When silicon carbide (SiC) (P3m1, no. 156) is calculated with EDIP (force field), the energy per atom referenced to the P63mc structure is 0.00 meV per atom.
When 15R-zinc sulphide is calculated with PET-OMat-S (machine-learned potential), the energy per atom referenced to the P63mc structure is 0.94 meV per atom.